Formula, Space group, Theory, Calculated VBM–CBM gap [eV], expt.
wurtzite CdSe, P63mc, DFT (LDA), 0.3, "band gap = 1.75 eV (wurtzite, 298 K)"